- AlGaInAs3 in P3m1, No. 156: PBEsol (remark: without LO-TO splitting) highest zone-center phonon 354 cm⁻¹
- Al2CuPt in P4mm, No. 99: MACE-MPA-0 (machine-learned potential) (remark: without LO-TO splitting) highest zone-center phonon 311 cm⁻¹
- rutile titanium(IV) oxide, +1% isotropic strain within the (001) plane: MACE-MPA-0 (machine-learned potential) (remark: without LO-TO splitting) highest zone-center phonon 742 cm⁻¹; vs expt.: unstrained TiO2 (rutile, P42/mnm): highest zone-centre phonon = 826 cm⁻¹ (single crystal, B2g mode)
- BiP in R3m: PET-OMat-S (machine-learned potential) (remark: without LO-TO splitting) highest zone-center phonon 234 cm⁻¹